formula & space group & system & theory & remark & result \\
\hline
Al1 As1 Ga2 Sb2 & #6 & substitutional zinc on the gallium site (Zn$_{\mathrm{Ga}}$) (site 1 of 4), 1 in every 8 substituted & PET-OMAD-S (machine-learned potential) & - & ΔE$_{sub}$ 0.50 eV \\
La6RhCo2 & P-31m & (11-20) surface, 7.0 Å film & r²SCAN+rVV10 & - & workfunction 2.63 eV \\
Pt4 Sb4 Zr3 & #121 & neutral vacancy on the antimony sublattice (V$_{\mathrm{Sb}}$) (8-fold site), calculated in a cell of 33 atoms & MS-B86bl & doubtful: the moment doesn't fit the electron count, so bands are partly filled on this k-mesh & total spin moment per cell 0.629 Bohr magnetons; maximum site-projected spin moment 0.066 Bohr magnetons \\
Mg1 Se5 Te2 Zn6 & #160 & substitutional gold on the zinc site (Au$_{\mathrm{Zn}}$) (site 2 of 6), 1 in every 18 substituted & DFT-r2SCAN & - & ΔE$_{sub}$ 1.59 eV \\